First-principles data

Ge<sub>7</sub>Si in Pmm2
functional: PBEsol
longest Si bond length in the first coordination shell: 2.421 Å

orthorhombic tridymite (silicon dioxide) in C222<sub>1</sub>, +1% axial strain in the [100] direction
functional: PBE
longest Si bond length in the first coordination shell: 1.627 Å

Ge<sub>3</sub>Si<sub>5</sub> in Cm, under biaxial strain of +3% in the (100) plane
functional: r2SCAN
longest Si bond length in the first coordination shell: 2.488 Å
(100) out-of-plane strain: -1.551 %

HfSn2SiO8 in Cmm2, -1.5% uniaxial strain along [010]
functional: PBEsol
longest Si bond length in the first coordination shell: 1.824 Å
mean ε<sub>trans</sub>: 0.152 %

Si<sub>3</sub>C<sub>2</sub> in Cm, -1.6% axial strain in the [010] direction
functional: PBE
longest Si bond length in the first coordination shell: 2.394 Å
mean ε<sub>trans</sub>: 0.189 %

Co<sub>3</sub>Ni<sub>2</sub>Si<sub>10</sub> in C2/m, -1% axial strain in the [010] direction
functional: PBE
longest Si bond length in the first coordination shell: 2.758 Å
mean ε<sub>trans</sub>: 0.322 %

SnSi in Pmma, under biaxial strain of -3% in the (010) plane
functional: PBEsol
longest Si bond length in the first coordination shell: 2.561 Å
(010) out-of-plane strain: 3.471 %

SiGe in Cm, under biaxial strain of -1.6% in the (001) plane
functional: PBE
longest Si bond length in the first coordination shell: 2.448 Å
(001) out-of-plane strain: 0.631 %

Ge<sub>3</sub>Si<sub>3</sub>N<sub>8</sub> in Imm2, under biaxial strain of +1.5% in the (100) plane
functional: r2SCAN
longest Si bond length in the first coordination shell: 1.941 Å
(100) out-of-plane strain: -0.508 %

MnVSi<sub>2</sub> in P2<sub>1</sub>, -1.2% axial strain in the [010] direction
functional: PBEsol
longest Si bond length in the first coordination shell: 2.914 Å
mean ε<sub>trans</sub>: 0.313 %

GeSi<sub>2</sub>O<sub>6</sub> in C222, under biaxial strain of -2.4% in the (001) plane
functional: PBEsol
longest Si bond length in the first coordination shell: 1.617 Å
(001) out-of-plane strain: 2.908 %

MnP-type NiSi in Pnma
functional: r2SCAN
longest Si bond length in the first coordination shell: 2.645 Å

SnSi<sub>3</sub>CGe<sub>3</sub> in Cm, under biaxial strain of +1.5% in the (001) plane
functional: PBEsol
longest Si bond length in the first coordination shell: 2.401 Å
(001) out-of-plane strain: -1.000 %

C54 TiSi2 in Fddd, +1.2% uniaxial strain along [100]
functional: LDA
longest Si bond length in the first coordination shell: 2.769 Å
mean ε<sub>trans</sub>: -0.164 %

SnSi<sub>3</sub>O<sub>8</sub> in Pmmm, under biaxial strain of +1% in the (001) plane
functional: PBEsol
longest Si bond length in the first coordination shell: 1.923 Å
(001) out-of-plane strain: -0.248 %

GeSi<sub>3</sub>O<sub>8</sub> in Cmmm, under biaxial strain of +1.6% in the (001) plane
functional: PBEsol
longest Si bond length in the first coordination shell: 1.890 Å
(001) out-of-plane strain: -0.825 %

Hf<sub>6</sub>CoNi<sub>3</sub>Si<sub>6</sub> in Cm, under biaxial strain of +0.75% in the (001) plane
functional: PBEsol
longest Si bond length in the first coordination shell: 2.943 Å
(001) out-of-plane strain: -0.504 %

PtNiSi<sub>2</sub> in Pmn2<sub>1</sub>
functional: PBEsol
longest Si bond length in the first coordination shell: 2.737 Å

Pt<sub>2</sub>PdNiSi<sub>4</sub> in Pm, under biaxial strain of +1.2% in the (100) plane
functional: PBE
longest Si bond length in the first coordination shell: 2.897 Å
(100) out-of-plane strain: -0.920 %

Zr<sub>2</sub>MoRu<sub>3</sub>Si<sub>3</sub> in Amm2, under biaxial strain of +0.75% in the (001) plane
functional: r2SCAN
longest Si bond length in the first coordination shell: 2.800 Å
(001) out-of-plane strain: -0.644 %

Ge<sub>3</sub>SiO<sub>8</sub> in P2, under biaxial strain of -0.75% in the (100) plane
functional: PBEsol
longest Si bond length in the first coordination shell: 1.841 Å
(100) out-of-plane strain: 0.625 %

PtPdGeSi in Pm, -2% axial strain in the [100] direction
functional: PBEsol
longest Si bond length in the first coordination shell: 2.883 Å
mean ε<sub>trans</sub>: 0.719 %

Ru5Si3 in Pbam, +1.2% uniaxial strain along [001]
functional: LDA
longest Si bond length in the first coordination shell: 3.049 Å
mean ε<sub>trans</sub>: -0.417 %

Pt<sub>5</sub>PdGe<sub>2</sub>Si in Amm2
functional: r2SCAN
longest Si bond length in the first coordination shell: 2.538 Å

FeB-type TiSi in Pnma, +1% biaxial strain in the (001) plane
functional: PBEsol
longest Si bond length in the first coordination shell: 2.748 Å
(001) out-of-plane strain: -0.489 %

Pd<sub>5</sub>IrGeSi<sub>2</sub> in Amm2, under biaxial strain of +3% in the (010) plane
functional: r2SCAN
longest Si bond length in the first coordination shell: 3.123 Å
(010) out-of-plane strain: -3.311 %

PtPd2NiSi4 in Pm, -0.8% biaxial strain in the (001) plane
functional: PBE
longest Si bond length in the first coordination shell: 2.862 Å
(001) out-of-plane strain: 0.806 %

HfV2TiSi8 in Cm, -0.5% biaxial strain in the (001) plane
functional: r2SCAN
longest Si bond length in the first coordination shell: 3.190 Å
(001) out-of-plane strain: 0.357 %

Pt<sub>3</sub>NiSi<sub>4</sub> in Pm, under biaxial strain of -1% in the (001) plane
functional: PBE
longest Si bond length in the first coordination shell: 2.718 Å
(001) out-of-plane strain: 1.001 %

Ti4GeSi7 in C2, -3.6% uniaxial strain along [010]
functional: PBEsol
longest Si bond length in the first coordination shell: 3.177 Å
mean ε<sub>trans</sub>: 0.260 %

Ru<sub>3</sub>Pd<sub>2</sub>Ge<sub>2</sub>Si<sub>3</sub> in Cmmm, at p = 1.5 GPa
functional: r2SCAN
longest Si bond length in the first coordination shell: 2.617 Å
relative volume change: -0.696 %

BaSi<sub>6</sub>N<sub>8</sub> in Imm2, under biaxial strain of +0.5% in the (100) plane
functional: r2SCAN
longest Si bond length in the first coordination shell: 1.766 Å
(100) out-of-plane strain: -0.300 %